Simulation summary

ordered Zr0.5Ti1.5N2O in Cm
functional: r2SCAN+rVV10
remark: doubtful
electron effective mass: 0.79 electron masses